Compound & Space group & Method & Result & experimental value \\
\hline
LaPtI & P-3m1 & r²SCAN & density ρ 7.56 g/cc; decomposition energy ΔE$_d$ (compound minus competing phases) -28 meV atom⁻¹; cohesive energy E$_c$ 5.11 eV atom⁻¹ & - \\
cubic TlPr$_3$O$_6$ (thallium praseodymium oxide) & Ia$\bar{3}$ & r²SCAN & density ρ 6.97 g/cc; decomposition energy ΔE$_d$ (compound minus competing phases) 70 meV atom⁻¹ & - \\
BaCo2Si2O7 & C2/c & r2SCAN+U & density ρ 4.41 g/cc; decomposition energy ΔE$_d$ (compound minus competing phases) -10 meV atom⁻¹ & - \\
orthorhombic Ca$_2$Ga$_2$S$_5$ (calcium gallium sulfide) & Pbca & r²SCAN & density ρ 3.20 g/cc; decomposition energy ΔE$_d$ (compound minus competing phases) 29 meV atom⁻¹; cohesive energy E$_c$ 4.28 eV atom⁻¹ & - \\
monoclinic AgCuTiTe$_3$ (silver copper titanium telluride) & C2/m & r²SCAN & density ρ 6.60 g/cc; decomposition energy ΔE$_d$ (compound minus competing phases) 35 meV atom⁻¹; cohesive energy E$_c$ 3.48 eV atom⁻¹ & - \\
PbHo2O2 & Cmcm & HSE & density ρ 9.27 g/cc; decomposition energy ΔE$_d$ (compound minus competing phases) -39 meV atom⁻¹ & - \\
monoclinic NaSb (sodium antimonide) & P2$_1$/c & r²SCAN & density ρ 4.03 g/cc; decomposition energy ΔE$_d$ (compound minus competing phases) -29 meV atom⁻¹; cohesive energy E$_c$ 2.27 eV atom⁻¹ & density = 4.03 g/cm³ (monoclinic, calculated density) \\
orthorhombic V$_2$As$_{24}$O$_{41}$ & P222 & r²SCAN & density ρ 4.90 g/cc; decomposition energy ΔE$_d$ (compound minus competing phases) 168 meV atom⁻¹; cohesive energy E$_c$ 4.13 eV atom⁻¹ & - \\
orthorhombic Sc$_3$Ni$_4$Ge$_4$ (scandium nickel germanide) & Immm & r2SCAN+rVV10 & density ρ 6.74 g/cc; decomposition energy ΔE$_d$ (compound minus competing phases) -23 meV atom⁻¹; cohesive energy E$_c$ 5.19 eV atom⁻¹; density of states at the Fermi level 0.45 per eV per atom & - \\
rhombohedral Hf$_4$CO & R$\bar{3}$m & r2SCAN+rVV10 & density ρ 13.11 g/cc; decomposition energy ΔE$_d$ (compound minus competing phases) 188 meV atom⁻¹; cohesive energy E$_c$ 7.42 eV atom⁻¹; density of states at the Fermi level 0.76 per eV per atom & - \\
orthorhombic Ti$_2$CuSi$_4$ (titanium copper silicide) & Cmcm & r²SCAN & density ρ 4.65 g/cc; decomposition energy ΔE$_d$ (compound minus competing phases) -6 meV atom⁻¹; cohesive energy E$_c$ 5.05 eV atom⁻¹; density of states at the Fermi level 0.31 per eV per atom & - \\
orthorhombic CsSmMnSe$_3$ (cesium samarium manganese selenide) & Cmcm & r2SCAN+rVV10 & density ρ 5.13 g/cc; decomposition energy ΔE$_d$ (compound minus competing phases) -2 meV atom⁻¹ & - \\